Computed values

CoFeO(BO3) warwickite was studied in r2SCAN+U, where its magnetic moment per atom equals 0.3 μ_B/atom.

Ag2ZnO2 (P43212) was studied in r2SCAN, where its minimum Zn–O interatomic distance equals 1.95 Å and its minimum Ag–O interatomic distance equals 2.15 Å.

ZrFe4Sn (F-43m) was studied in r2SCAN, where its first-neighbor distance r(Fe–Fe) equals 2.48 Å, its minimum Zr–Fe interatomic distance equals 2.94 Å and its minimum Fe–Sn interatomic distance equals 2.95 Å.

TaNi12Sn3 (P4/mmm) was studied in r2SCAN, where its Ta-5d N(EF) per eV per Ta atom equals 0.11, its Ni-3d N(EF) per eV per Ni atom equals 0.22, its Sn-5s N(EF) per eV per Sn atom equals 0.003 and its Sn-5p N(EF) per eV per Sn atom equals 0.19.

Within r2SCAN, MgIr4B4 (P42/nmc) is found to have a mean atomic volume of 12 A^3/atom.

Within r2SCAN, CaPt2AuO6 (Cmmm) is found to have a CIE 1976 lightness of 58, a CIELAB a* of 0.00, a colour coordinate b* of -5 and a metric chroma C*ab of 5.

TaRhCu (Imm2) was studied in r2SCAN, where its modulus of rigidity equals 76.5 GPa, its Young's modulus (Y) equals 206 GPa, its Poisson's ratio equals 0.35, its D_calc equals 13.4 g/cm^3, its bulk modulus under hydrostatic loading equals 227 GPa and its AU equals 2.2.

Cs2Zn4V4O15 (C2/c) was studied in r2SCAN, where its non-SOC r2SCAN band gap equals 3.59 eV.

Pd5In (Cmmm) was studied in r2SCAN, where its absorptive part of the interband relative permittivity at 3 eV equals 10 and its absorptive part of the interband relative permittivity at 5 eV equals 5.6.

Within r2SCAN, La4Cu2O (I4/mmm) is found to have a volume-normalised absorption cross-section of a small spherical particle in water over 400–700 nm of 23 μm²/μm³ and a volume-normalised absorption cross-section of a small spherical particle in water over 700–1350 nm of 6.4 μm²/μm³.

Within HSE06, Cs5SbS4F2 (Amm2) is found to have a computed minimum direct energy gap of 3.37 eV, a computed band-gap energy (incl. SOC) of 3.37 eV and a computed SOC-corrected minimum direct gap of 3.37 eV.

Within r2SCAN, MnRu5Al6 (Immm) is found to have a mean atomic volume of 13 A^3/atom.

MgAgZnAl2 (I4mm) was studied in r2SCAN, where its spectral width of the hyperbolic regime equals 0.10 eV and its absorptive part ε2 of the interband dielectric function averaged from 800 to 2500 nm equals 36.

Y6P5 (C2/m) was studied in r2SCAN, where its ΔHf equals -1.7 eV per atom.

Within r2SCAN+rVV10, C12H8INO2 (Fdd2) is found to have a pressure derivative of the band gap of -154 meV/GPa, a computed volumetric deformation potential of the energy gap of 1.99 eV, a computed derivative of the smallest direct gap with respect to ln V of 1.45 eV and a bulk modulus under hydrostatic loading of 12.9 GPa.

Within r2SCAN, Sr4AgF10 (R-3m) is found to have a D_calc of 4.61 g/cm^3.

Ca3Zn2Al4 (C2/m) was studied in r2SCAN, where its 11 component of the elastic stiffness tensor in Voigt notation equals 107 GPa, its 12 component of the elastic stiffness tensor in Voigt notation equals 27.5 GPa, its 13 component of the elastic stiffness tensor in Voigt notation equals 20.2 GPa, its 22 component of the elastic stiffness tensor in Voigt notation equals 127 GPa, its 23 component of the elastic stiffness tensor in Voigt notation equals 27.5 GPa and its 33 component of the elastic stiffness tensor in Voigt notation equals 97.1 GPa.

Within r2SCAN, Th2Cr2C3 (C2/m) is found to have a Cr quadrupolar coupling constant CQ (absolute value) of 25.3 MHz and a Cr NQR frequency ν_NQR (highest line) of 12.8 MHz.

ordered Ba0.5Sr0.5NpO3 (Cmmm) was studied in r2SCAN+U, where its mean net atomic charge of Ba from Bader analysis equals 1.57 e, its mean net atomic charge of Sr from Bader analysis equals 1.64 e, its mean net atomic charge of Np from Bader analysis equals 2.46 e and its mean net atomic charge of O from Bader analysis equals -1.36 e.

Within r2SCAN+rVV10, Sc4ZrSb5 (Immm) is found to have a bulk modulus B0 of 78 GPa.

Within r2SCAN+rVV10, Rb2Nd2NpS6 (C2/m) is found to have a me* along b of 1.9 m_e and an a-axis electron effective mass of 5.5 m_e.

Within r2SCAN, La2Ni2GeP (P-6m2) is found to have a mean La Bader volume of 21.5 Å3, a mean Ni Bader volume of 16.6 Å3, a mean Ge Bader volume of 22.6 Å3 and a mean P Bader volume of 22.3 Å3.

ZnNiF5 (C2/c) was studied in r2SCAN+U, where its computed E_gap equals 1.3 eV.

C7H4FeN2O6 (Pna21) was studied in r2SCAN+rVV10, where its electron effective mass along c equals 13 m_e and its me* along b equals 23 m_e.